{"formula": "layer of atomic nitrogen on the (100) surface of copper", "case": "nitrogen coverage 10.2 nm⁻²", "xc": "rev-vdW-DF2", "remark": "this method missed its lab check on pure metals; metastable, as a structure with two adatoms bonded lies lower", "mean adsorption energy per N atom, N taken from gaseous NH3 minus 3/2 H2, negative if exothermic [eV]": 1.94}